DFT results

compound, symmetry, system, theory, remark, result
a free-standing (10-10) film of 6 cation layers cut from wurtzite (P63mc) AlN, -, "2×1 cell, with 2 NH3 taken up on each face per 31 Å² cell", one-shot HSE06 on r2SCAN+rVV10 orbitals and geometries, not checked against measurements; sensitive to the arrangement of H, "Δ(E_vac − E_VBM) relative to the bare film (bulk VBM, mean of the two faces) -0.29 eV"
interstitially incorporated N2 molecule in amorphous indium-gallium oxide (In:Ga molar ratio of 1:5), -, "site: beside a void, form at q = 0: N2 molecule, metal bonds: none on either N, E_C − E_F = 0 eV, reference: N2(g)", r²SCAN, a learned potential made the glass; not checked against measurements; without dispersion; one site in one model, energy of formation for charge state 0 1.03 eV
"amorphous mixed oxide of indium, gallium and zinc in the atomic proportions 2:1:1", -, "O atom (bonded to 2 In and 2 Zn; 3.98 Å from the defect) at interstitial H (charge -1; as a hydroxyl; nearest metals In at 2.5 Å, In at 2.7 Å, Zn at 2.8 Å, Zn at 2.8 Å and In at 2.9 Å)", r²SCAN, "such values missed their lab check; a learned potential made the glass; the structure isn't a minimum in HSE06; metals trap two of the electrons, and in HSE06 such forms are almost never as stable as charge +1; includes a lasting rearrangement of the glass", ¹⁷O C_Q 1.54 MHz; electric field gradient asymmetry parameter 0.69
AlSb, "F-43m, cubic", "Ti on Al's site at the intrinsic stacking fault on (111), charge state +1", r2SCAN (VASP), not checked against measurements; uncertain by about 0.005 eV from the potential step across the fault, "dopant segregation energy at the site closest to the fault plane, taken from the side of the polar fault with the lower dopant energy, negative values meaning segregation is favored -0.052 eV"